Calculated properties

We ran r2SCAN+rVV10 with HSE06 band edges on NbRu(101) on cubic ZnS(110) (remark: this method failed a lab check: a barrier's change between two metals on one substrate) and found that its Schottky barrier Φn is 0.88 eV and its Schottky barrier Φp is 2.52 eV.
When MgTe2(100) on a PbSe(100) substrate is calculated with r2SCAN+rVV10 with HSE06 band edges, the VBO (MgTe2 relative to PbSe) is -0.81 eV.
When P31c Si3N4(10-10) on P63/mmc Co(10-11), which rearranged is calculated with r2SCAN+rVV10 (remark: an idealized interface; this method failed its lab check), the inverse areal capacitance of the interface with ions free to relax is -1.2 m²/F and the added EOT (electronic + ionic response) is -0.4 Å.
We ran r2SCAN+rVV10 on In(101) on CaWO4(112) (scheelite structure) (remark: this method failed a lab check: a work of adhesion's change between two substrates) and found that its W_sep is 0.39 J m⁻², its adhesion energy Wad (capped at twice the metal's surface energy) is 0.39 J m⁻² and its θc is 104 degrees.
We ran r2SCAN+rVV10 with HSE06 band edges on a PtSe2/MoS2 van der Waals heterostructure and found that its CBO (PtSe2 relative to MoS2) is 0.026 eV.
When HfGa3 on 6H-SiC(0001) is calculated with r2SCAN with HSE06 band edges (remark: this method failed its lab check), the Schottky barrier Φn is 0.99 eV and the Schottky barrier Φp is 1.92 eV.
We ran r2SCAN on Nb3Ga2 on InAlP2(001) and found that its specific interface energy γi is 0.83 J m⁻².
We ran r2SCAN with HSE06 band edges on Zr5Si3 on ZnSe(001) (remark: this method failed a lab check: a barrier's change between two contacts on one III–V crystal; this method failed a lab check: a barrier's change between two nitrides or other such compounds on Si or Ge) and found that its Schottky barrier Φn is 0.86 eV and its Schottky barrier Φp is 1.43 eV.
When YPt3(100) grown on CaHCl(001) is calculated with r2SCAN+rVV10, the minimum interfacial distance is 2.55 Å and the interface dipole potential step ΔV is 0.77 eV.
We ran HSE06 with spin–orbit coupling on the SiGe (Ge content 50%)/SiGe (Ge content 75%) interface grown on Si0.25Ge0.75(001) and found that its CBO (Si0.25Ge0.75 relative to Si0.5Ge0.5) is 0.258 eV, its VBO (Si0.5Ge0.5 relative to Si0.25Ge0.75) is -0.159 eV, its theoretical bandgap of Si0.5Ge0.5 is 0.826 eV and its theoretical bandgap of Si0.25Ge0.75 is 0.925 eV.
When crystalline Zr3MoN4 on amorphous HfO2 with 2 O/nm² between them is calculated with r2SCAN (remark: a learned potential made the glass), the work function of the metal surface exposed by separating the interface is 4.783 eV and the unrelaxed work of adhesion is 3.976 J m⁻².
When ZrB2(0001)/GaN(0001) interface with Zn substituted for Ga (2.85×10¹⁴ per cm²) is calculated with r2SCAN (remark: a lone dopant may differ; an idealized interface; this method failed its lab check on Si and Ge), the electron Schottky barrier height shift, doped minus undoped is 0.03 eV.
When Mn solute in Au is calculated with r2SCAN, the SFE change per unit solute content is 0.444 mJ/m² per at.%, the SF energy of the undoped metal is 32.428 mJ/m² and the solute-induced volume change ΔV per solute atom is -1.854 Å³.
We ran r2SCAN on Y in place of Ti at the interface of C49-TiSi2(010) on Si0.5Ge0.5(001) (1.62×10¹⁴ per cm²) (remark: an idealized interface; this method failed its lab check) and found that its interstitial energy in the Si0.5Ge0.5 interior with respect to the main interface site is 4.23 eV, its E(X_Ti, second atomic layer, C49-TiSi2) − E(main interface site) is 0.00 eV and its segregation-profile energy at the Ti site in the bulk-like region of C49-TiSi2, zero at the main interface site is 1.57 eV.
We ran r2SCAN on HfB2 on SiGe(001) and found that its specific interface energy γi is 2.05 J m⁻².
When amorphous Si0.9Nd0.1O1.95 on GaN is calculated with r2SCAN with hybrid band edges (remark: a learned potential made the glass; this method failed a lab check: barrier for electrons; 4f levels left out), the conduction band discontinuity (barrier for electrons) is 3.57 eV.
When Fm-3m NbN(100) on P63mc GaN(10-10) is calculated with r2SCAN+rVV10 with HSE06 band edges (remark: this method failed a lab check: a barrier's change between two metals on one substrate), the Schottky barrier Φn is 1.30 eV and the Schottky barrier Φp is 1.90 eV.
We ran r2SCAN+rVV10 with HSE06 band edges on Nb3B4(011) on CdCN2(01-12) (remark: this method failed a lab check: a barrier's change between two metals on one substrate) and found that its Schottky barrier Φn is 1.60 eV and its Schottky barrier Φp is 2.00 eV.
When the Ca0.5Pb0.5Zr0.25Ge0.75O3/LaAl0.75Y0.25O3 interface grown on LaAl0.75Y0.25O3(001) is calculated with a dielectric-dependent hybrid with spin–orbit coupling (remark: this method failed a lab check: barrier for electrons), the CBO (LaAl0.75Y0.25O3 relative to Ca0.5Pb0.5Zr0.25Ge0.75O3) is 1.809 eV.
When Sb(0001) grown on SnNb2O6(001) is calculated with r2SCAN+rVV10, the minimum interfacial distance is 2.93 Å and the interface dipole potential step ΔV is -0.61 eV.
When tetragonal BaTiO3(100) on a BiS2(10-1) substrate is calculated with r2SCAN+rVV10 with HSE06 band edges, the VBO (BaTiO3 relative to BiS2) is -1.78 eV.
We ran r2SCAN+rVV10 on Fm-3m Rh(111) on Aea2 Si2CN4(100) and found that its minimum interfacial distance is 2.12 Å and its interface dipole potential step ΔV is -0.19 eV.
When Sr2Nb5O9(001) grown on hexagonal Si3N4(10-10) is calculated with r2SCAN+rVV10, the minimum interfacial distance is 1.63 Å and the interface dipole potential step ΔV is -2.99 eV.
When F interstitial at the NiGe/Ge interface with NiGe(001) ∥ Ge(001) (1.03×10¹⁴ per cm²) is calculated with r2SCAN (remark: another sort of site lies lower; the Fermi level reaches a band edge; an idealized interface; this method failed its lab check), the electron Schottky barrier height shift, doped minus undoped is 0.01 eV.